Computed values

hydroxylated monoclinic HfO$_2$(001) surface bearing 7.6 bridging OH/nm², etch step *Hf + *OH + HI(g) → *Hf-I + H2O(g) (HI turning OH into H2O), lateral cell area of 1.06 nm²
functional: rev-vdW-DF2//r²SCAN+rVV10
remark: not checked against measurements
adsorption energy of the reactant in the initial state, negative when bound: -0.38 eV
ΔE (separated reactants → separated products): 0.24 eV
reaction energy from the separated reactants to the adsorbed products, before desorption: -0.80 eV
E$_{des}$(product): 1.04 eV

Si(100)-(2×1), with one H on each dimer atom, C atom (in C7H10Ru; bonded to H, 2 C and Ru; one of 4 alike) of the adsorbed product of the step Si-H* + Ru(EtCp)(dmpd) → Si-Ru(EtCp)* + Hdmpd (dmpd = 2,4-dimethylpentadienyl), coverage 0.85 per nm²
functional: r²SCAN ΔSCF on r²SCAN+rVV10 geometries
remark: not checked against measurements; the product may have lower forms
core-level C 1s binding-energy shift (relative to C bonded to H, 2 C and Ru in gaseous Ru(EtCp)(dmpd), 1.42, 1.43 and 2.20 Å from its heavy neighbours): -0.10 eV
initial-state part of the C 1s shift (relative to C bonded to H, 2 C and Ru in gaseous Ru(EtCp)(dmpd), 1.42, 1.43 and 2.20 Å from its heavy neighbours): 1.32 eV
final-state (screening) part of the C 1s shift (relative to C bonded to H, 2 C and Ru in gaseous Ru(EtCp)(dmpd), 1.42, 1.43 and 2.20 Å from its heavy neighbours): -1.42 eV